Task: estimate the DFT (r2SCAN) result for AlAu3Mg2La3 [Amm2].
Answer: Bader volume averaged over La sites 23.8 Å3, Bader volume averaged over Mg sites 9.2 Å3, Bader volume averaged over Au sites 38.0 Å3 and Bader volume averaged over Al sites 18.7 Å3

Task: estimate the DFT (r2SCAN) result for Rh3TaLa2Ge4 [P-4m2].
Answer: Bader volume averaged over La sites 21.0 Å3, Bader volume averaged over Ta sites 17.2 Å3, Bader volume averaged over Rh sites 20.6 Å3 and Bader volume averaged over Ge sites 17.9 Å3

Q: What does DFT (r2SCAN) give for bismuth oxysulfide [Pnnm]?
A: The Bader volume averaged over Bi sites is 18.8 Å3, the Bader volume averaged over O sites is 12.4 Å3 and the Bader volume averaged over S sites is 27.8 Å3.

Q: What does DFT (r2SCAN) give for Ru5V3 [Pbam]?
A: The Bader volume averaged over V sites is 8.9 Å3 and the Bader volume averaged over Ru sites is 16.2 Å3.

Q: What does DFT (r2SCAN) give for ordered Hf0.5Ti0.5Mn [P4/mmm]?
A: The Bader volume averaged over Hf sites is 17.0 Å3, the Bader volume averaged over Ti sites is 11.6 Å3 and the Bader volume averaged over Mn sites is 18.4 Å3.

Task: estimate the r²SCAN+rVV10 result for RbNdTe2 [R-3m].
Answer: Bader volume averaged over Rb sites 29.8 Å3, Bader volume averaged over Nd sites 21.7 Å3 and Bader volume averaged over Te sites 52.0 Å3

Q: What does r²SCAN+rVV10 give for C17H9F4N [P-1]?
A: The Bader volume averaged over C sites is 9.7 Å3, the Bader volume averaged over H sites is 6.5 Å3, the Bader volume averaged over N sites is 16.9 Å3 and the Bader volume averaged over F sites is 14.9 Å3.

Task: estimate the DFT (r2SCAN) result for Al6Zn2Ca [P4/mmm].
Answer: Bader volume averaged over Ca sites 14.1 Å3, Bader volume averaged over Zn sites 23.8 Å3 and Bader volume averaged over Al sites 16.2 Å3

Q: What does r²SCAN+rVV10 give for Fr2GeSe4 [C2/m]?
A: The Bader volume averaged over Fr sites is 44.1 Å3, the Bader volume averaged over Ge sites is 15.9 Å3 and the Bader volume averaged over Se sites is 38.0 Å3.

Task: estimate the DFT (r2SCAN) result for Sc2MnSe2S2 [Cm].
Answer: Bader volume averaged over Mn sites 12.1 Å3, Bader volume averaged over Sc sites 10.4 Å3, Bader volume averaged over Se sites 31.0 Å3 and Bader volume averaged over S sites 28.2 Å3

Q: What does DFT (r2SCAN) give for alpha-cesium hydrogen difluoride?
A: The Bader volume averaged over Cs sites is 35.3 Å3, the Bader volume averaged over H sites is 1.0 Å3 and the Bader volume averaged over F sites is 18.0 Å3.

Task: estimate the r²SCAN+U result for Cr3Fe2O12 [P-1].
Answer: Bader volume averaged over Fe sites 7.6 Å3, Bader volume averaged over Cr sites 7.2 Å3 and Bader volume averaged over O sites 15.7 Å3

Task: estimate the r²SCAN+rVV10 result for RbTlSe3 [Cmc21].
Answer: Bader volume averaged over Rb sites 27.6 Å3, Bader volume averaged over Tl sites 32.5 Å3 and Bader volume averaged over Se sites 31.5 Å3

Q: What does r²SCAN+U+rVV10 give for FeCl6 [P-1]?
A: The Bader volume averaged over Fe sites is 9.1 Å3 and the Bader volume averaged over Cl sites is 27.0 Å3.

Q: What does DFT (r2SCAN) give for Al2Ni4NbSc [P4/mmm]?
A: The Bader volume averaged over Sc sites is 9.9 Å3, the Bader volume averaged over Nb sites is 13.1 Å3, the Bader volume averaged over Ni sites is 16.7 Å3 and the Bader volume averaged over Al sites is 8.8 Å3.

Task: estimate the DFT (r2SCAN) result for PtPd2Ta [I4/mmm].
Answer: Bader volume averaged over Ta sites 12.6 Å3, Bader volume averaged over Pd sites 15.3 Å3 and Bader volume averaged over Pt sites 18.1 Å3

Task: estimate the DFT (r2SCAN) result for SnIr2RuSc4 [R-3m].
Answer: Bader volume averaged over Sc sites 10.2 Å3, Bader volume averaged over Ru sites 22.2 Å3, Bader volume averaged over Ir sites 27.2 Å3 and Bader volume averaged over Sn sites 24.7 Å3

Task: estimate the r²SCAN+U+rVV10 result for C2H6KO10P2V2 [P-1].
Answer: Bader volume averaged over K sites 20.5 Å3, Bader volume averaged over V sites 7.2 Å3, Bader volume averaged over H sites 5.0 Å3, Bader volume averaged over C sites 10.4 Å3, Bader volume averaged over P sites 3.4 Å3 and Bader volume averaged over O sites 15.9 Å3

Q: What does DFT (r2SCAN) give for AmK5O5 [C2/m]?
A: The Bader volume averaged over K sites is 19.9 Å3, the Bader volume averaged over Am sites is 15.9 Å3 and the Bader volume averaged over O sites is 17.2 Å3.

Task: estimate the DFT (r2SCAN) result for SnGa3Pt2Ca2 [Cm].
Answer: Bader volume averaged over Ca sites 13.5 Å3, Bader volume averaged over Pt sites 26.1 Å3, Bader volume averaged over Ga sites 18.5 Å3 and Bader volume averaged over Sn sites 24.8 Å3

Task: estimate the DFT (r2SCAN) result for ZnRhRuV [F-43m].
Answer: Bader volume averaged over V sites 9.2 Å3, Bader volume averaged over Ru sites 16.6 Å3, Bader volume averaged over Rh sites 16.6 Å3 and Bader volume averaged over Zn sites 10.5 Å3

Task: estimate the DFT (r2SCAN) result for Ga3Zn8La3 [C2/m].
Answer: Bader volume averaged over La sites 22.3 Å3, Bader volume averaged over Zn sites 18.0 Å3 and Bader volume averaged over Ga sites 21.0 Å3

Q: What does DFT (r2SCAN) give for olivine dilithium tetrachlorozincate?
A: The Bader volume averaged over Li sites is 3.8 Å3, the Bader volume averaged over Zn sites is 12.4 Å3 and the Bader volume averaged over Cl sites is 30.7 Å3.

Task: estimate the r²SCAN+U result for Ba2CuUO6 [I4/mmm].
Answer: Bader volume averaged over Ba sites 22.8 Å3, Bader volume averaged over Cu sites 9.3 Å3, Bader volume averaged over U sites 13.5 Å3 and Bader volume averaged over O sites 13.4 Å3

Task: estimate the DFT (r2SCAN) result for Ni3Co3Nb2 [Pmmm].
Answer: Bader volume averaged over Nb sites 12.1 Å3, Bader volume averaged over Co sites 11.8 Å3 and Bader volume averaged over Ni sites 11.8 Å3

Task: estimate the DFT (r2SCAN) result for SrPd2Ga3 [Cmcm].
Answer: Bader volume averaged over Sr sites 19.7 Å3, Bader volume averaged over Pd sites 20.7 Å3 and Bader volume averaged over Ga sites 18.0 Å3

Q: What does r²SCAN+rVV10 give for Pu2LiNaSe4 [Cmcm]?
A: The Bader volume averaged over Na sites is 11.2 Å3, the Bader volume averaged over Li sites is 3.5 Å3, the Bader volume averaged over Pu sites is 21.5 Å3 and the Bader volume averaged over Se sites is 37.9 Å3.

Q: What does DFT (r2SCAN) give for Sn3IrY [I4mm]?
A: The Bader volume averaged over Y sites is 19.2 Å3, the Bader volume averaged over Ir sites is 27.5 Å3 and the Bader volume averaged over Sn sites is 25.4 Å3.

Task: estimate the DFT (r2SCAN) result for scandium oxyfluoride [Fddd].
Answer: Bader volume averaged over Sc sites 8.4 Å3, Bader volume averaged over O sites 13.2 Å3 and Bader volume averaged over F sites 13.2 Å3

Task: estimate the r²SCAN+rVV10 result for C15H18Cl2S2 [C2/c].
Answer: Bader volume averaged over C sites 9.5 Å3, Bader volume averaged over H sites 6.4 Å3, Bader volume averaged over S sites 25.9 Å3 and Bader volume averaged over Cl sites 29.1 Å3

Q: What does DFT (r2SCAN) give for GaIn2F5 [P4/mmm]?
A: The Bader volume averaged over In sites is 28.7 Å3, the Bader volume averaged over Ga sites is 6.4 Å3 and the Bader volume averaged over F sites is 14.9 Å3.

Task: estimate the r²SCAN+rVV10 result for ScLa3Sb2 [Immm].
Answer: Bader volume averaged over La sites 27.9 Å3, Bader volume averaged over Sc sites 18.1 Å3 and Bader volume averaged over Sb sites 41.6 Å3